Simulation summary

| Formula | System | Theory | Result |
|---|---|---|---|
| TS of the oxidative addition Co(CO)₃(g) + HI(g) → CoHI(CO)₃(g) | doublet path | ωB97X-D3(BJ) | length of the I-H bond being cleaved 1.62 Å; Mayer bond order of the breaking I–H bond 0.91; incipient Co–I bond distance 2.91 Å; Mayer's bond order for the nascent cobalt-iodine bond 0.27; incipient Co–H bond distance 2.36 Å; Mayer's bond order for the nascent cobalt-hydrogen bond 0.06 |
| transition state of the gas-phase oxidative addition Ru(cymene) + HI → RuH(cymene)I | triplet path; cymene: p-cymene | ωB97X-D3(BJ) | length of the I-H bond being cleaved 1.63 Å; Mayer bond order of the breaking I–H bond 0.90; incipient Ru–I bond distance 2.67 Å; Mayer's bond order for the nascent ruthenium-iodine bond 0.52; incipient Ru–H bond distance 2.63 Å; Mayer's bond order for the nascent ruthenium-hydrogen bond 0.07 |
| reactant complex of the gas-phase oxidative addition RhCp(CO) + HI → RhHCpI(CO) | singlet | ωB97X-D3(BJ) | I–H distance (bond broken in the reaction) 1.62 Å; Mayer bond order of the reaction's scissile I–H bond 0.94; Rh–I separation for the bond created by the reaction 2.57 Å; MBO(Rh–I) for the bond formed during the reaction 0.63; Rh–H separation for the bond created by the reaction 3.37 Å; MBO(Rh–H) for the bond formed during the reaction 0.02 |
| intermediate formed when HI oxidatively adds to Mo(CO)₅ in the gas phase to afford MoHI(CO)₅ | singlet, with both the old and the new bonds | ωB97X-D3(BJ) | I–H distance (bond broken in the reaction) 1.82 Å; Mayer bond order of the reaction's scissile I–H bond 0.52; Mo–I separation for the bond created by the reaction 2.88 Å; MBO(Mo–I) for the bond formed during the reaction 0.60; Mo–H separation for the bond created by the reaction 1.84 Å; MBO(Mo–H) for the bond formed during the reaction 0.39 |